Computed values

| Formula | Symmetry | Case | Method | Theoretical band gap [eV] |
|---|---|---|---|---|
| Hf4ZrS8Te2 | C2/m | atomically thin sheet, 2 monolayers | HSE06+D3 | 0.6 |
| GeSbTe3 | R3m | sheet, 2 layers | rVV10 | 0.0 |
| ScAu8Ag2 | - | (100) slab, slab thickness of about 14 Å, surface indexed in the ordered cell | DFT-PBEsol | 0.0 |
| Mg2Cu3P (10-10) surface | P63/mmc | 12.9-Å-thick slab | DFT-r2SCAN | 0.0 |
| Au3Sn4 (100) surface | C2/m | 3.8-Å-thick slab | DFT-HSE06 | 0.0 |
| NbMo4SSe9 | Cm | atomically thin sheet, 2 monolayers | HSE06+D3(BJ) | 0.0 |
| PdAg2 | I4/mmm | - | DFT-HSE06 | 0.0 |
| ScPb2BiO6 (010) surface | P21/c | 5.8-Å-thick slab | DFT-HSE06 | 2.9 |